{"formula": "ScCo4Au", "sg": "F-43m, no. 216", "xc": "DFT (PBEsol)", "DOS spin polarization near EF [%]": -79.87, "shear modulus (VRH average) [GPa]": 76.83, "Young's modulus (Voigt–Reuss–Hill average) [GPa]": 202.6, "c11 [GPa]": 277.4, "c12 [GPa]": 140.4, "c44 [GPa]": 82.96}
{"formula": "Co2Si", "sg": "Fm-3m, no. 225", "xc": "HISS", "remark": "doubtful", "DOS spin polarization near EF [%]": -65.69, "largest local spin magnetic moment μ_spin [μ_B]": 0.748}
{"formula": "FeIr7", "sg": "Fm-3m", "case": "at 5 GPa", "xc": "HISS", "remark": "not the ground state", "DOS spin polarization near EF [%]": 4.40, "largest local spin magnetic moment μ_spin [μ_B]": 3.786}
{"formula": "InNbCu4", "sg": "F-43m, no. 216", "xc": "r2SCAN meta-GGA", "DOS spin polarization near EF [%]": 74.95}
{"formula": "EuSrSb2As2", "sg": "Pm, no. 6", "xc": "r2SCAN meta-GGA", "remark": "doubtful", "DOS spin polarization near EF [%]": 62.73}
{"formula": "V3Mo3Au2", "sg": "R32, no. 155", "xc": "DFT-LDA", "DOS spin polarization near EF [%]": -1.56, "largest local spin magnetic moment μ_spin [μ_B]": 0.445}
{"formula": "NbRu2Fe", "sg": "I4/mmm", "xc": "HSE06 hybrid DFT", "DOS spin polarization near EF [%]": -26.70, "largest local spin magnetic moment μ_spin [μ_B]": 3.764}
{"formula": "Ag3PdNi", "sg": "P2/m, no. 10", "xc": "HSE06 hybrid DFT", "remark": "doubtful", "DOS spin polarization near EF [%]": -7.50, "energy relative to the composition-weighted average of Pd4Ni and Ag4Ni in their R-3m forms [meV atom⁻¹]": -4.790}
{"formula": "Mg3Sc4Rh", "sg": "P4/mmm, no. 123", "xc": "DFT (PBEsol)", "remark": "doubtful", "DOS spin polarization near EF [%]": 4.25}
{"formula": "Pb2Fe2OS2F2", "sg": "I4/mmm, no. 139", "case": "at p = 6 GPa", "xc": "DFT (PBEsol)", "remark": "doubtful: two programs disagree under PBEsol", "DOS spin polarization near EF [%]": -2.33, "largest local spin magnetic moment μ_spin [μ_B]": 2.431}
{"formula": "Mn2CoSn", "sg": "F-43m", "case": "-1% biaxial strain in the (111) plane", "xc": "optB88-vdW", "remark": "doubtful: the run may have ended in a false, metastable or unconverged electronic or spin state", "DOS spin polarization near EF [%]": -58.91, "largest local spin magnetic moment μ_spin [μ_B]": 3.240}
{"formula": "MnCoZn4", "sg": "P4/mmm", "case": "-3% uniaxial strain along [100], other dimensions held", "xc": "DFT (PBEsol)", "remark": "doubtful", "DOS spin polarization near EF [%]": -11.69}
{"formula": "Sc4HfTiIn6", "sg": "I4/mmm", "case": "+2.25% biaxial strain in the (001) plane", "xc": "DFT (PBEsol)", "DOS spin polarization near EF [%]": 12.30, "largest local spin magnetic moment μ_spin [μ_B]": 0.327, "elastic strain energy [meV atom⁻¹]": 7.136, "mean in-plane stress (negative in compression) [GPa]": 2.361}
{"formula": "Pt7Ni", "sg": "Fm-3m, no. 225", "xc": "DFT-LDA", "DOS spin polarization near EF [%]": -22.77, "largest local spin magnetic moment μ_spin [μ_B]": 0.793}
{"formula": "Pd4CuIn", "sg": "P3m1, no. 156", "case": "fixed Ag4CuIn cell", "xc": "MS1", "DOS spin polarization near EF [%]": -35.74, "largest local spin magnetic moment μ_spin [μ_B]": 0.381}
{"formula": "cubic perovskite BaRuO3", "xc": "DFT (PBEsol)", "DOS spin polarization near EF [%]": 3.90}
{"formula": "RhCu3", "sg": "Pmmm, no. 47", "case": "fixed AuCu3 cell", "xc": "SCAN", "DOS spin polarization near EF [%]": -37.55, "largest local spin magnetic moment μ_spin [μ_B]": 0.656}
{"formula": "TiCr2CN2", "sg": "P3m1, no. 156", "xc": "r2SCAN meta-GGA", "DOS spin polarization near EF [%]": -46.32, "largest local spin magnetic moment μ_spin [μ_B]": 0.333}
{"formula": "ErZnAsO", "sg": "R-3m, no. 166", "case": "fixed LaZnAsO cell", "xc": "DFT (PBEsol)", "DOS spin polarization near EF [%]": -92.31, "largest local spin magnetic moment μ_spin [μ_B]": 2.635}
{"formula": "FePdPt2", "sg": "P4/mmm", "case": "+1.5% uniaxial strain along [110], other dimensions held", "xc": "DFT-LDA", "remark": "doubtful", "DOS spin polarization near EF [%]": -47.03}
{"formula": "CeAu2Mg", "sg": "Fm-3m, no. 225", "xc": "WC", "DOS spin polarization near EF [%]": 52.65, "largest local spin magnetic moment μ_spin [μ_B]": 0.535}
{"formula": "Ti4CuHg3", "sg": "I4/mmm, no. 139", "xc": "HSE06 hybrid DFT", "DOS spin polarization near EF [%]": 5.76, "highest zone-center phonon frequency of the computed cell [1/cm]": 247.3, "largest local spin magnetic moment μ_spin [μ_B]": 1.025}
{"formula": "CaHgNi4", "sg": "F-43m, no. 216", "xc": "HSE06 hybrid DFT", "remark": "doubtful: the run may have ended in a false, metastable or unconverged electronic or spin state", "DOS spin polarization near EF [%]": -62.72, "largest local spin magnetic moment μ_spin [μ_B]": 0.632}
{"formula": "Zr3V3C5N", "sg": "P4/mmm", "xc": "HSE06 hybrid DFT", "remark": "doubtful", "DOS spin polarization near EF [%]": 44.07}